MACE-MPA-0 (machine-learned potential) predicts that Sc2GaN3 [P-3m1] has a volume of 11 Å³/atom.